orthorhombic Ti-V-Rh compound TiVRh (space group Cmmm) by r2SCAN => shear modulus 79.5 GPa, Young's modulus 206 GPa, Poisson ratio 0.30, density 7.76 g/cm³, hydrostatic bulk modulus 169 GPa, universal anisotropy index 0.25
orthorhombic C13H11ClCuN3 (space group Cmc2_1) by r²SCAN+rVV10 => shear modulus 5.9 GPa, Young's modulus 15.7 GPa, Poisson ratio 0.32, density 1.80 g/cm³, hydrostatic bulk modulus 14.1 GPa, universal anisotropy index 1.5
tetragonal Ta-V-Mn compound TaVMn2 (space group P4/mmm) by r2SCAN => shear modulus 125 GPa, Young's modulus 322 GPa, Poisson ratio 0.29, density 11 g/cm³, hydrostatic bulk modulus 253 GPa, universal anisotropy index 0.62
beta-NaFeO2-type CdGeN2 by r2SCAN => shear modulus 75.6 GPa, Young's modulus 196 GPa, Poisson ratio 0.30, density 6.74 g/cm³, hydrostatic bulk modulus 162 GPa, universal anisotropy index 0.19
trigonal calcium tin oxide (Ca6Sn2O) (space group P-3m1) by r2SCAN => shear modulus 29.4 GPa, Young's modulus 71.2 GPa, Poisson ratio 0.21, density 3.46 g/cm³, hydrostatic bulk modulus 41.3 GPa, universal anisotropy index 0.46
tetragonal Sr-Pd-Au-Ga compound Sr2Pd3AuGa4 (space group P-4m2) by r2SCAN => shear modulus 19.7 GPa, Young's modulus 54.9 GPa, Poisson ratio 0.39, density 7.93 g/cm³, hydrostatic bulk modulus 84.8 GPa, universal anisotropy index 1.9
Y3ZrAl8 (space group R3m) by r2SCAN => shear modulus 77.7 GPa, Young's modulus 182 GPa, Poisson ratio 0.17, density 4.07 g/cm³, hydrostatic bulk modulus 93.4 GPa, universal anisotropy index 0.04
Ca12Zn5In (space group Immm) by r2SCAN => shear modulus 15.6 GPa, Young's modulus 39.1 GPa, Poisson ratio 0.25, density 2.74 g/cm³, hydrostatic bulk modulus 26.2 GPa, universal anisotropy index 0.25
orthorhombic barium manganese oxide (Ba2Mn2O5) (space group Pbam) by r²SCAN+U => shear modulus 75.5 GPa, Young's modulus 187 GPa, Poisson ratio 0.24, density 6.08 g/cm³, hydrostatic bulk modulus 117 GPa, universal anisotropy index 0.06
orthorhombic lanthanum platinum silicide (La2PtSi) (space group Amm2) by r2SCAN => shear modulus 24.4 GPa, Young's modulus 65.8 GPa, Poisson ratio 0.35, density 8.02 g/cm³, hydrostatic bulk modulus 69.3 GPa, universal anisotropy index 0.48
rhombohedral Cr2(CN2)3 (space group R-3c) by r2SCAN => shear modulus 47.8 GPa, Young's modulus 125 GPa, Poisson ratio 0.31, density 3.05 g/cm³, hydrostatic bulk modulus 90.2 GPa, universal anisotropy index 2.2
tetragonal V-Ir-Al compound V2Ir3Al (space group P4/mmm) by r2SCAN => shear modulus 141 GPa, Young's modulus 358 GPa, Poisson ratio 0.27, density 14.3 g/cm³, hydrostatic bulk modulus 262 GPa, universal anisotropy index 0.39